compound & space group & system & functional & electron work function [eV] \\
\hline
tetragonal CaCo₂As₂ & #129 & (100) facet, 8.1 Å film & optPBE-vdW & 4.1 \\